First-principles data

hybrid DFT (HSE06) run on monoclinic HgPdTl2Cl6 [C2/m] finished: cell volume per atom = 31 A^3/atom
PBEsol+DMFT run on tetragonal MnPdSrGe2 [I-4m2], neutral palladium vacancy (V_Pd), 25-atom supercell finished: maximum long-time d-shell magnetic moment in the paramagnetic phase = 3.347 μB, largest instantaneous d-shell moment m_inst = 3.536 μB
hybrid DFT (HSE06) run on Ti2MoGa2 [P4/mbm], (100) surface, 13.5 Å film finished: E_vac − E_F = 4.3 eV
vdW-DF2 run on cubic RuCaBa2O6 [Fm-3m], (110)-oriented surface, film thickness 5.9 Å (remark: not the ground state) finished: total magnetic moment per atom = 0.2 Bohr magnetons per atom
DFT (r2SCAN) run on ScBr3, oxygen atom occupying a bromine lattice site (O_Br) in a sheet, substituted fraction x = 1/24 finished: E_vac − E_F = 7.6 eV
TM run on Sc2C [P-3m1], N substituting for C, 1 in 9 finished: average DOS within approximately ±0.4 eV of the Fermi level = 0.809 states/eV per atom
HSE06+D3(BJ) run on 4H(b)-TaSe2, aluminum atom occupying a tantalum lattice site (Al_Ta) (site 1 of 2), substituted fraction x = 1/12 finished: average DOS within approximately ±0.4 eV of the Fermi level = 0.412 states/eV per atom
DFT-PBEsol run on InLiI4O12, germanium atom occupying an iodine lattice site (Ge_I) (site 2 of 2) in a sheet, substituted fraction x = 1/8 finished: computed maximum gap around the Fermi energy = 2.240 eV, computed E_LUMO − E_HOMO = 0.524 eV
DFT (r2SCAN) run on orthorhombic SnIr4Sr2Sb3 [C222], phosphorus atom occupying an antimony lattice site (P_Sb) (5-fold site), substituted fraction x = 1/9 finished: average DOS within approximately ±0.4 eV of the Fermi level = 0.535 states/eV per atom
DFT-PBEsol run on chalcopyrite AlAgS2, neutral aluminum vacancy (V_Al), 40-atom supercell finished: computed E_LUMO − E_HOMO = 0.000 eV
DFT (LDA) run on hexagonal AlV4C2P [P-6m2], (11-20)-oriented surface, film thickness 4.4 Å finished: average DOS within approximately ±0.2 eV of the Fermi level = 0.737 states/eV per atom
DFT-PBEsol run on monoclinic Cu3Pd7 [C2/m] finished: average DOS within approximately ±0.4 eV of the Fermi level = 1.041 states/eV per atom
hybrid DFT (HSE06) run on orthorhombic Ti4GeN2 [Cmcm], indium atom occupying a germanium lattice site (In_Ge), substituted fraction x = 1/6 finished: average DOS within approximately ±0.4 eV of the Fermi level = 0.345 states/eV per atom
hybrid DFT (HSE06) run on rhombohedral NiPtSr2O6 [R-3], (11-20)-oriented surface, film thickness 5.6 Å (remark: doubtful: it includes the strain energy of another functional's geometry) finished: E_surf = 0.9 J m-2
r2SCAN+rVV10 run on rhombohedral In3Te4 [R-3m], lithium atom occupying an indium lattice site (Li_In) (site 1 of 2), substituted fraction x = 1/12 finished: average DOS within approximately ±0.4 eV of the Fermi level = 0.191 states/eV per atom
hybrid DFT (HSE06) run on orthorhombic NbTi2Ge6 [C222], (001)-oriented surface, film thickness 6.7 Å (remark: doubtful: it includes the strain energy of another functional's geometry) finished: E_surf = 1.8 J m-2
hybrid DFT (HSE06) run on BaSr3Cu2 [C2/m], (110) surface, 12.5 Å film finished: average DOS within approximately ±0.2 eV of the Fermi level = 0.704 states/eV per atom
PET-OMat-S (machine-learned potential) run on cubic NiTi2 [Fd-3m], hafnium atom occupying a titanium lattice site (Hf_Ti) (6-fold site), substituted fraction x = 1/16 finished: substitutional energy = 0.3 eV
r2SCAN+D4 run on tetragonal Cu4Ag [I4/mmm], (110)-oriented surface, film thickness 7.5 Å (remark: doubtful) finished: average DOS within approximately ±0.2 eV of the Fermi level = 0.326 states/eV per atom
DFT-PBEsol run on cubic Fe2HfGe [Fm-3m] finished: shear modulus (VRH average) = 112.8 GPa, E_Hill = 288.5 GPa, elastic stiffness constant C11 = 378.0 GPa, elastic stiffness constant C12 = 136.5 GPa, elastic stiffness constant C44 = 107.8 GPa, Poisson's ratio ν_H in the Hill approximation = 0.278
PET-OMAD-S (machine-learned potential) run on tetragonal Sn6Ru4Sc [I-42m] finished: shear modulus (VRH average) = 60.87 GPa, E_Hill = 158.2 GPa, elastic stiffness constant C11 = 226.0 GPa, elastic stiffness constant C12 = 71.04 GPa, elastic stiffness constant C13 = 95.76 GPa, elastic stiffness constant C33 = 207.6 GPa
r2SCAN+D3(BJ)-ATM run on tetragonal Cu2Sc2Sr3O5Se2 [I4/mmm], neutral oxygen vacancy (V_O) (4-fold site), 28-atom simulation cell, with respect to the elemental phases finished: defect formation energy = 6.9 eV
hybrid DFT (HSE06) run on tetragonal Sn2AlMgSr [I-4m2], gallium atom occupying a tin lattice site (Ga_Sn), substituted fraction x = 1/10 finished: average DOS within approximately ±0.4 eV of the Fermi level = 0.344 states/eV per atom
TM run on MgYPt2 [P4/mmm], (110) surface, 4.9 Å film finished: computed VBM–CBM gap = 0.0 eV
r2SCAN+rVV10 run on hexagonal Mo2WSe2Te4 [P-6m2], bismuth atom occupying a tellurium lattice site (Bi_Te) (site 2 of 2), substituted fraction x = 1/16 (remark: doubtful: the moment doesn't fit the electron count, so bands are partly filled on this k-mesh) finished: computed E_LUMO − E_HOMO = 0.000 eV
hybrid DFT (HSE06) run on Ir2NiCu2Al5 [Amm2] finished: average DOS within approximately ±0.2 eV of the Fermi level = 0.189 states/eV per atom
r2SCAN+D3(BJ) run on trigonal InSiTe3 [P-31m], cadmium atom occupying an indium lattice site (Cd_In), substituted fraction x = 1/6 finished: substitutional energy = 0.7 eV
HSEsol run on cubic SnRa2 [Fm-3m], (111)-oriented surface, film thickness 4.9 Å finished: computed VBM–CBM gap = 0.2 eV
hybrid DFT (HSE06) run on monoclinic ordered PbS0.2Se0.4Te0.4 [C2/m], (010)-oriented surface, film thickness 4.4 Å finished: computed VBM–CBM gap = 1.9 eV
DFT (LDA) run on ZrTiSe4 [P2/m], Sn substituting for Se (next to 1 Ti and 2 Zr), 1 in 16 (remark: doubtful: it includes the strain energy of another functional's geometry) finished: substitutional energy = 2.3 eV
hybrid DFT (HSE06) run on hexagonal VTi3C2 [P6_3/mmc], neutral vanadium-on-titanium antisite (6-fold site), 48-atom supercell (remark: doubtful: the cells may differ in a second way, such as a distortion that only some of them made, so their differences needn't come from the stated change) finished: average DOS within approximately ±0.4 eV of the Fermi level = 0.428 states/eV per atom
DFT (LDA) run on KNa2YI6 [R3] finished: computed maximum gap around the Fermi energy = 3.266 eV, computed E_LUMO − E_HOMO = 3.266 eV